Simulation summary

Within r2SCAN+rVV10, GaAl6Sb7 [R3] is found to have a formation energy of -0.2 eV per atom.

FeSbO3 [P21/c] was studied in r2SCAN+U, where its formation energy equals -1.5 eV per atom.